First-principles data

amorphous Fe70B30; r2SCAN (remark: a learned potential made the glass); volumetric mass density 7.148 g/cc; average coordination number 12.0; average nearest-neighbor bond length 2.412 Å; formation energy per atom -0.0215 eV per atom
a-Sn₀.₃₇Al₀.₃Ga₀.₂Zn₀.₁₃O₁.₆₂; r2SCAN (remark: a learned potential made the glass); static k value 13.7
a-Ge₁₄S₂₂Te₆₄; r2SCAN with HSE06's shift (remark: a learned potential made the glass); refractive index at 1550 nm 3.866
amorphous Hf62Zr31La7 oxide; r2SCAN (remark: a learned potential made the glass); static k value 21.9
amorphous Al37Hf36Si27 oxide; r2SCAN with HSE06's shift (remark: a learned potential made the glass); theoretical Tauc gap 5.82 eV; refractive index at 633 nm 1.793
amorphous Si77Y18B5 oxide; r2SCAN with HSE06's shift (remark: a learned potential made the glass); theoretical Tauc gap 6.68 eV; refractive index at 633 nm 1.571
amorphous Ti41Al40Hf19 oxide; r2SCAN+rVV10 (remark: a learned potential made the glass); volumetric mass density 4.884 g/cc; Young's modulus 144 GPa; average cation CN 5.43; average nearest-neighbor bond length 1.934 Å; formation energy per atom -3.35 eV per atom
a-Hf₀.₅₉Zr₀.₃₅Ti₀.₀₆O₂; r2SCAN with HSE06's shift (remark: a learned potential made the glass); theoretical Tauc gap 4.63 eV; refractive index at 633 nm 2.127
amorphous Ge25Si9Se66; r2SCAN+rVV10 (remark: a learned potential made the glass); volumetric mass density 3.910 g/cc; Young's modulus 13.3 GPa; average coordination number 2.67; average nearest-neighbor bond length 2.357 Å; formation energy per atom -0.256 eV per atom
amorphous Si31Al5Te64 oxide; r2SCAN (remark: a learned potential made the glass); static k value 15.6
amorphous As17Se83; r2SCAN with HSE06's shift (remark: a learned potential made the glass); refractive index at 1550 nm 2.740
a-Ge₄₂Sb₂₀Te₃₈; r2SCAN with HSE06's shift (remark: a learned potential made the glass; this method failed a lab check: Tauc gap, between like materials); theoretical Tauc gap 0.264 eV
a-Si₀.₆₃Ge₀.₂₇Na₀.₁O₁.₈₅; r2SCAN+rVV10 (remark: a learned potential made the glass); volumetric mass density 2.746 g/cc; Young's modulus 63.2 GPa; average cation CN 4.20; average nearest-neighbor bond length 1.770 Å; formation energy per atom -2.58 eV per atom
Co₆₉Fe₆Mo₉Zr₁₆ metallic glass; r2SCAN (remark: a learned potential made the glass); volumetric mass density 8.495 g/cc; average coordination number 12.5; average nearest-neighbor bond length 2.659 Å; formation energy per atom 0.0394 eV per atom
a-Hf₀.₄Al₀.₃₆Ti₀.₂₄O₁.₈₂; r2SCAN+rVV10 (remark: a learned potential made the glass); volumetric mass density 6.243 g/cc; Young's modulus 146 GPa; average cation CN 5.63; average nearest-neighbor bond length 1.983 Å; formation energy per atom -3.45 eV per atom
amorphous Hf63Si30Ti7 oxide; r2SCAN+rVV10 (remark: a learned potential made the glass); volumetric mass density 6.681 g/cc; Young's modulus 108 GPa; average cation CN 5.48; average nearest-neighbor bond length 1.987 Å; formation energy per atom -3.43 eV per atom